DFT results

r2SCAN, at 300 K with vibrations gives Si3PON5 (#1) a volume at 300 K with vibrations by r2SCAN of 11.61 Å³ per atom.
DFT-r2SCAN gives Al3PtLi2O6 (#166) a width of the hyperbolic range of photon energy of 1.17 eV, a chroma C* of 6, a lightness L* of 42, a redness a* of 0.00, a yellowness b* of -6 and a least plasma energy over polarisations of 0.00 eV.
HISS predicts that GaPON2 (#8) has a computed band gap by HISS of 5.89 eV and a computed excess of the least direct gap over the band gap by HISS of 0.16 eV.
r2SCAN+rVV10, harmonic predicts that Os4Te3Se5 (#1) has a root-mean-square displacement of Te along one axis at 298 K by r2SCAN with dispersion forces of 0.053 Å.
DFT-r2SCAN gives Zr3B4N (#187) a bulk modulus of 247 GPa.
DFT-r2SCAN gives a (100) slab of SnPdMg (#62) a surface energy of 0.95 J/m².
DFT-HSE06 gives WInCsO4BrCl (#2) a formation energy of -1.86 eV per atom.
DFT-PBEsol predicts that a (111) slab of CsSbTe (#11) has a surface energy of 0.16 J/m².